* intermetallic Ba$_2$Mg$_4$Sn$_3$Bi (space group P$\bar{4}$m2, No. 115), neutral V$_{\mathrm{Mg}}$ (site 2 of 3), 30-atom cell, μ$_i$ = μ$_i$(pure element): r2SCAN+SOC (remark: doubtful: it includes the strain energy of another functional's geometry) formation energy 1.84 eV
* intermetallic Ti$_2$Ta$_2$CoAl$_7$ (space group Imm2, No. 44), neutral H$_{\mathrm{i}}$, 24 atoms/cell: DFT (r2SCAN) density of states within about 0.4 eV of the Fermi level 0.471 states/eV per atom, spin polarisation near the Fermi level -5.74 %, net spin moment of the cell 2.502 μB, largest spin moment on one atom 1.442 μB
* strontium ruthenium hydride Sr$_2$RuH$_6$ (space group Fm$\bar{3}$m, No. 225), (110)-oriented surface, 10.6 Å thick layer: HISS electron affinity 1.66 eV
* Y2CuSe (space group Cmcm), (100) surface, 7.7 Å film: hybrid DFT (HSE06) calculated band gap 0.00 eV
* CsBF$_4$ (space group Pnma, No. 62): DFT (r2SCAN) formation energy -3.26 eV/atom [expt.: formation enthalpy = -1887.8 kJ/mol (298 K)]
* intermetallic Mg$_5$MnPt$_6$(001) (space group Immm, No. 71), 12.4 Å thick layer: DFT (PBEsol) magnetic moment 0.38 μB/atom
* HfCo6As4 (space group P-6m2): DFT-LDA density of states within about 0.4 eV of the Fermi level 0.744 states/eV per atom
* KRuO3 (space group R-3m), (10-11) surface, 17.9 Å film: DFT (r2SCAN) mean distance to the nearest neighbour 2.078 Å, distance between the film's outermost nuclei 17.91 Å, shortest distance between two atoms 1.724 Å
* molybdenum silicide Mo$_5$Si$_3$ (space group C2/c, No. 15), Cu$_{\mathrm{Si}}$ (next to 8 Mo and 2 Si), sublattice concentration 1/12: hybrid DFT (HSE06) density of states within about 0.4 eV of the Fermi level 0.444 states/eV per atom
* orthorhombic SiSe$_2$, Mn$_{\mathrm{Si}}$, sublattice concentration 1/12: DFT (PBEsol) (remark: doubtful: it includes the strain energy of another functional's geometry) substitution energy 0.94 eV
* cadmium mercury zinc sulfide CdHgZn$_2$S$_4$ (space group I$\bar{4}$, No. 82), neutral V$_{\mathrm{Cd}}$, 32-atom cell, μ$_i$ = μ$_i$(pure element): hybrid DFT (HSE06) (remark: doubtful: it includes the strain energy of another functional's geometry) formation energy 4.65 eV
* Sc$_4$CSe$_3$ (space group I4/mmm, No. 139): PET-OMat-S (machine-learned potential) elastic constant C44 38.02 GPa, highest zone-centre vibration of the computed cell 548.1 cm⁻¹, Poisson's ratio (Hill average) 0.248, longitudinal speed of sound in a polycrystal 5.668 km/s, transverse speed of sound in a polycrystal 3.282 km/s, elastic Debye temperature 406.5 K
* Mn2Fe5Co (space group P-6m2), (11-20) surface, 3.7 Å film: hybrid DFT (HSE06) (remark: doubtful: the cells may differ in a second way, such as a distortion that only some of them made, so their differences needn't come from the stated change) magnetic moment 2.90 μB/atom
* Zr$_3$N$_2$S (space group P6$_3$/mmc, No. 194), Se$_{\mathrm{S}}$, sublattice concentration 1/6: r2SCAN+SOC substitution energy 0.98 eV
* potassium selenide K$_2$Se$_5$ (space group C2/m, No. 12), (110)-oriented surface, 12.3 Å thick layer: DFT (r2SCAN) ionization potential 3.79 eV
* BaHOBr(010) (space group Pnma, No. 62), 4.3 Å thick layer: PBEsol+D3 ionization potential 6.35 eV